Rb2TiI4F2 (C2/m) by r²SCAN+rVV10 -> energy separation between the two highest valence bands 0.22 eV
Ag2Si2O5 (Pbcn) by r²SCAN -> effective mass of holes in the b direction 2.5 mₑ, hole effective mass along [100] 4.1 mₑ, c-axis hole mass mh,c 6.2 mₑ